{"compound": "BaCu2HfS4", "space_group": "I222", "system": "+1.2% uniaxial strain parallel to [100]", "method": "r²SCAN", "longest Hf–X distance (X = first-shell neighbor) [Å]": 2.406, "average transverse strain [%]": -0.423}
{"compound": "ordered Hf0.75Ti0.25Ir", "space_group": "Imm2", "system": "-1% isotropic strain within the (100) plane", "method": "r²SCAN", "longest Hf–X distance (X = first-shell neighbor) [Å]": 3.489, "relative change in the (100) interplanar spacing [%]": 0.682}
{"compound": "Hf2N2S", "space_group": "Immm", "system": "-3.6% uniaxial strain parallel to [010]", "method": "PBEsol", "longest Hf–X distance (X = first-shell neighbor) [Å]": 2.124, "average transverse strain [%]": 1.160}
{"compound": "Hf2ZrTi3N6", "space_group": "C2/m", "system": "-1.6% uniaxial strain along [100]", "method": "r²SCAN", "longest Hf–X distance (X = first-shell neighbor) [Å]": 2.225, "average transverse strain [%]": 0.409}
{"compound": "Rb2Cu2HfS4", "space_group": "C222", "method": "HSE06", "longest Hf–X distance (X = first-shell neighbor) [Å]": 2.379}
{"compound": "Hf3PbO8", "space_group": "Immm", "system": "-1% isotropic strain within the (001) plane", "method": "r²SCAN", "longest Hf–X distance (X = first-shell neighbor) [Å]": 2.085, "relative change in the (001) interplanar spacing [%]": 0.401}
{"compound": "ordered Hf0.5Zr0.5O2", "space_group": "Cmmm", "system": "at p = 9 GPa", "method": "r²SCAN", "longest Hf–X distance (X = first-shell neighbor) [Å]": 2.068, "ΔV/V [%]": -3.693}
{"compound": "Hf3TaN4", "space_group": "Pmm2", "method": "r²SCAN", "longest Hf–X distance (X = first-shell neighbor) [Å]": 2.274}
{"compound": "Hf2AlSi2", "space_group": "Immm", "system": "-0.8% isotropic strain within the (010) plane", "method": "r²SCAN", "longest Hf–X distance (X = first-shell neighbor) [Å]": 3.446, "relative change in the (010) interplanar spacing [%]": 0.804}
{"compound": "HfZrCo2Zn", "space_group": "Imm2", "method": "r²SCAN", "longest Hf–X distance (X = first-shell neighbor) [Å]": 3.344}
{"compound": "Hf3SnO8", "space_group": "I-42m", "method": "r²SCAN", "remark": "doubtful: the result may have an error that comes from the set-up or the analysis", "longest Hf–X distance (X = first-shell neighbor) [Å]": 2.272}
{"compound": "HfNbTa2Ge2", "space_group": "Cmcm", "system": "at p = 5 GPa", "method": "r²SCAN", "longest Hf–X distance (X = first-shell neighbor) [Å]": 2.744, "ΔV/V [%]": -2.664}
{"compound": "C49 hafnium disilicide", "method": "r²SCAN", "longest Hf–X distance (X = first-shell neighbor) [Å]": 2.952}
{"compound": "HfTiSe2Te2", "space_group": "P2/m", "system": "-1% uniaxial strain parallel to [010]", "method": "rVV10", "longest Hf–X distance (X = first-shell neighbor) [Å]": 2.895, "average transverse strain [%]": 0.329}
{"compound": "HfTiSi2O8", "space_group": "C222", "system": "-0.75% uniaxial strain along [010]", "method": "r²SCAN", "longest Hf–X distance (X = first-shell neighbor) [Å]": 2.109, "average transverse strain [%]": 0.240}
{"compound": "cotunnite HfO2", "space_group": "Pnma", "system": "-3% uniaxial strain along [010]", "method": "r²SCAN", "longest Hf–X distance (X = first-shell neighbor) [Å]": 2.501, "average transverse strain [%]": 0.771}
{"compound": "MgHfAg4", "space_group": "Cmmm", "method": "r²SCAN", "longest Hf–X distance (X = first-shell neighbor) [Å]": 2.971}
{"compound": "HfTi4Mn", "space_group": "C2/m", "system": "-2.4% isotropic strain within the (001) plane", "method": "r²SCAN", "longest Hf–X distance (X = first-shell neighbor) [Å]": 3.130, "relative change in the (001) interplanar spacing [%]": 1.783}
{"compound": "Hf3S4Te2", "space_group": "C2/m", "system": "+1% isotropic strain within the (100) plane", "method": "rVV10", "longest Hf–X distance (X = first-shell neighbor) [Å]": 2.888, "relative change in the (100) interplanar spacing [%]": -1.029}
{"compound": "monoclinic hafnium molybdate", "space_group": "C2/c", "method": "r²SCAN", "longest Hf–X distance (X = first-shell neighbor) [Å]": 2.292}
{"compound": "MgZnHfTiN4", "space_group": "P2/m", "system": "+1.2% isotropic strain within the (001) plane", "method": "r²SCAN", "longest Hf–X distance (X = first-shell neighbor) [Å]": 2.181, "relative change in the (001) interplanar spacing [%]": -0.534}
{"compound": "HfZr2Co3Zn3In3", "space_group": "Imm2", "system": "+0.5% isotropic strain within the (001) plane", "method": "r²SCAN", "longest Hf–X distance (X = first-shell neighbor) [Å]": 2.739, "relative change in the (001) interplanar spacing [%]": -0.722}
{"compound": "Hf2SnSSe5", "space_group": "Cm", "system": "+1% uniaxial strain parallel to [010]", "method": "r²SCAN+D3(BJ)", "longest Hf–X distance (X = first-shell neighbor) [Å]": 2.720, "average transverse strain [%]": -0.242}